Simulation summary

At the GGA-PBEsol level, GePbN2O (Cm) shows a ΔH_f of 0.06 eV/atom.
According to RPA@r2SCAN, Mo3Ag intermetallic (P2/m) has a ΔH_f of 0.38 eV/atom.